Calculated properties

According to rev-vdW-DF2, the band of the O-C stretch of CH3 bonded to O (the higher in wavenumber of 2 such; 2 modes per cell) at the reacting site after the step Hf-O-H* + Ti(OMe)4 → Hf-O-Ti(OMe)3* + MeOH (earlier: HfCl4 binds at O-H and loses Cl as HCl, then H2O replaces the grafted group's Cl with OH, releasing HCl (three times)) on SiO2(101) (α-cristobalite, 4.9 single silanols/nm²) (cell covering 1.6 square nanometres) (remark: such values missed their lab check in r2SCAN+rVV10; the product may have lower forms) has an ω_harm (intensity-weighted mean) of 1126 cm^-1.